Q: What does r2SCAN+rVV10 give for a sheet of MoSTe (remark: doubtful)?
A: The electron affinity χ is 3.45 eV.

Task: estimate the HSE result for a sheet of SnSSe.
Answer: electron affinity χ 4.96 eV

Task: estimate the GGA-PBEsol result for a sheet of In3GaSe3S (-1.2% biaxial strain in its plane) (remark: doubtful).
Answer: electron affinity χ 4.32 eV

Task: estimate the HSE result for an atomically thin sheet of Sb$_{2}$Te$_{3}$.
Answer: electron affinity χ 4.31 eV

Task: estimate the HSE result for an atomically thin sheet of As$_{2}$S$_{2}$Se.
Answer: electron affinity χ 3.42 eV

Q: What does HSEsol give for an atomically thin sheet of GaInTe$_{2}$ (remark: doubtful)?
A: The electron affinity χ is 3.78 eV.

Q: What does HSE06@PBE give for an atomically thin sheet of GeSe (ε$_{biax}$ = +1% in plane)?
A: The electron affinity χ is 3.23 eV.

Q: What does r²SCAN give for a sheet of WMoSe4?
A: The electron affinity χ is 3.89 eV.

Q: What does PBE0@PBE give for an atomically thin sheet of BiSbTe$_{3}$?
A: The electron affinity χ is 4.01 eV.

Q: What does GGA-PBEsol give for a sheet of MgPbO2 (-1.5% biaxial strain in its plane) (remark: doubtful)?
A: The electron affinity χ is 1.46 eV.

Task: estimate the GGA-PBE result for a sheet of WTe2 (+1.6% uniaxial strain in its plane, at right angles to a shortest lattice vector).
Answer: electron affinity χ 3.79 eV

Q: What does DFT-LDA give for an atomically thin sheet of MoO$_{10}$SiV$_{2}$ (in-plane uniaxial ε = +0.75%, ⊥ shortest lattice translation)?
A: The electron affinity χ is 6.62 eV.